Computed values

Q: What does r2SCAN give for Mg substituting for Al at the Σ5 (310)[001] symmetric tilt grain boundary in NiAl with the CsCl structure (solute replacing Al at 1.9 Å from the GB plane, coverage of 1 atom per 0.78 nm²) (remark: not checked against measurements)?
A: The segregation energy from a substitutional site in bulk NiAl (negative if bound) is -0.22 eV.